1. NaRbS (#129), sodium-site lead (Pb_{Na}), on 1 of 8 sublattice sites: PBEsol+D3(BJ) (remark: doubtful: it includes the strain energy of another functional's geometry) substitution energy E_sub 3.06 eV
2. Cu7Ag3 (#123), (101) slab, d_slab = 11.2 Å: optPBE-vdW (remark: doubtful: it includes the strain energy of another functional's geometry) surface energy γ 1.28 J m-2